Calculated properties

formula  system  theory  remark  result
C on O's site with added H near the interface of amorphous Al2O3 on β-Ga2O3(-201)  3.4 Å into β-Ga2O3 from interface 1  r2SCAN  one site in one model; not checked against measurements  binding energy of H relative to a free H atom (positive if bound), charge state +2 before and after binding 2.85 eV; binding energy of H relative to a free H atom (positive if bound), charge state +1 before and after binding 3.59 eV; binding energy of H relative to a free H atom (positive if bound), charge state 0 before and after binding 3.97 eV; binding energy of H relative to a free H atom (positive if bound), charge state -1 before and after binding 4.10 eV; binding energy (positive if bound) relative to a free H atom (Fermi level at the CBM of β-Ga2O3) 4.10 eV
an N dangling bond (backed by three Ga) with added H near the interface of Si3N4 on the polar faces of GaN  1.0 Å into the GaN from interface 2, the N face, (000-1), of GaN against Si3N4  HSE06  one site in one model; the defect moves or rebonds away from this site; its rebonding leaves an atom further out short of a bond; a lower structure may be missing; a form with H as a separate proton is probably lower; not checked against measurements  energy gain upon attaching an isolated hydrogen atom with the electron chemical potential at the VBM of GaN 2.37 eV
C on O's site with added H near the interface of amorphous HfO2 on amorphous InGaZnO4  3.1 Å into the amorphous InGaZnO4 from interface 1  HSE06  one site in one model; includes a wider rearrangement of the stack; its depth differs with its charge; the passivant doesn't stay bonded at the defect; not checked against measurements  binding energy of H relative to a free H atom (positive if bound), charge state +4 before and after binding 2.31 eV; binding energy of H relative to a free H atom (positive if bound), charge state +3 before and after binding 2.96 eV
Si-site N complexed with H in the vicinity of the Si(001)–Si4O5N2 interface  Si side of interface 1, d = 7.3 Å  HISS  one site in one model; not checked against measurements  binding energy of H relative to a free H atom (positive if bound), charge state +1 before and after binding 2.59 eV
C_O-H complex near the amorphous Al2O3/bixbyite In2O3(001) interface  site in bixbyite In2O3, depth 2.5 Å, origin at interface 1  HSE06  one site in one model; the defect moves or rebonds away from this site; an unsure charge correction; the passivant doesn't stay bonded at the defect; includes a wider rearrangement of the stack; its depth differs with its charge; not checked against measurements  H binding energy Eb (vs. free atom, EF at the bixbyite In2O3 VBM, positive = bound) 6.04 eV; E_bind(H) (isolated-atom reference, exothermic positive, EF at midgap of bixbyite In2O3) 4.74 eV
oxygen vacancy with incorporated hydrogen near the interface of amorphous SiO2 on amorphous InGaZnO4, model 2  in the amorphous InGaZnO4, 6.6 Å away from interface 1  r2SCAN  one site in one model; the defect moves or rebonds away from this site; a lower structure may be missing; the passivant doesn't stay bonded at the defect; its depth differs with its charge; not checked against measurements  binding energy of H relative to a free H atom (positive if bound), charge state +2 before and after binding 0.22 eV
a Ga vacancy with added H near the interface of Al2SiO5 on GaN(0001)  3.5 Å into the GaN from interface 1, the Ga face, (0001), of GaN against Al2SiO5  HSE06  one site in one model; includes a wider rearrangement of the stack; a broken-symmetry spin state; not checked against measurements  binding energy of H relative to a free H atom (positive if bound), charge state +1 before and after binding 3.25 eV
Si on Ga's site with added H near the interface of Al2O3 on cation-terminated In0.5Ga0.5As(001)  3.7 Å into the In0.5Ga0.5As from interface 1, the upper cation-terminated (001) face of In0.5Ga0.5As against Al2O3  HSE06  one site in one model; not checked against measurements  binding energy of H relative to a free H atom (positive if bound), charge state +1 before and after binding 0.91 eV; energy gain on capture of a neutral H atom from vacuum (Fermi level at the In0.5Ga0.5As conduction-band minimum, positive if exothermic) 1.53 eV
(V_O + H) near the interface of amorphous SiO2 with overlying orthorhombic Hf0.5Zr0.5O2(100)  d = 3.0 Å from interface 1, in the o-Hf0.5Zr0.5O2 region  HSE06  one site in one model; a nearby site is lower; a lower state of another sort isn't counted; the passivant doesn't stay bonded at the defect; not checked against measurements  binding energy of H relative to a free H atom (positive if bound), charge state +2 before and after binding 0.92 eV
Ga-site Al with added H close to the a-Al2O3/a-InGaZnO4 interface  in the amorphous InGaZnO4, 2.6 Å away from interface 2  HISS  one site in one model; not checked against measurements  Eb(H) at EF = EV of a-InGaZnO4 (vs. free H atom, Eb > 0 means bound) 6.44 eV; binding energy with respect to atomic H (positive = exothermic binding) at EF = EV + Eg/2 of amorphous InGaZnO4 4.66 eV; H binding energy with EF at the conduction band edge of a-InGaZnO4 (free-atom reference, positive = bound) 2.88 eV
O-site C with added H close to the a-Al2O3/a-InGaZn4O7 interface  in the amorphous Al2O3, 0.3 Å away from interface 1  HSE06  one site in one model; includes a wider rearrangement of the stack; not checked against measurements  binding energy of H relative to a free H atom (positive if bound), charge state +4 before and after binding 1.80 eV; binding energy of H relative to a free H atom (positive if bound), charge state +3 before and after binding 2.99 eV; binding energy of H relative to a free H atom (positive if bound), charge state +2 before and after binding 1.66 eV; H binding energy with EF at the conduction band edge of a-InGaZn4O7 (free-atom reference, positive = bound) 2.93 eV
Si on Ga's site with added H near the interface of Si3N4 on the polar faces of Al0.25Ga0.75N  3.2 Å into the Al0.25Ga0.75N from interface 1, the metal face, (0001), of Al0.25Ga0.75N against Si3N4  HISS  one site in one model; the passivant doesn't stay bonded at the defect; not checked against measurements  energy gain upon attaching an isolated hydrogen atom with the electron chemical potential at the VBM of Al0.25Ga0.75N 3.97 eV; binding energy with respect to free atomic hydrogen for a mid-gap Fermi level in Al0.25Ga0.75N (positive means favourable) 1.67 eV
Si vacancy with added H near the interface of pseudomorphic Si0.5Ge0.5 on Si(001)  Si side of interface 1, d = 3.4 Å  r2SCAN  one site in one model; the defect moves or rebonds away from this site; not checked against measurements  binding energy of H relative to a free H atom (positive if bound), charge state -1 before and after binding 3.02 eV
La on Si's site with added H near the interface of nitrided SiO2 on the polar faces of 4H-SiC  2.9 Å from interface 1 into the 4H-SiC, Si-face (0001) 4H-SiC in contact with nitrided SiO2  r2SCAN  one site in one model; a broken-symmetry spin state; not checked against measurements  binding energy of H relative to a free H atom (positive if bound), charge state +2 before and after binding 2.35 eV
Si-site P complexed with H in the vicinity of the Si(001)–HfSiO4 interface  d = 3.2 Å into Si, interface 1: upper Si(001)/HfSiO4  HSE06  one site in one model; not checked against measurements  binding energy of H relative to a free H atom (positive if bound), charge state 0 before and after binding 2.31 eV; H binding energy with respect to the isolated atom, Fermi energy at the conduction-band edge of Si (positive if binding is favourable) 2.31 eV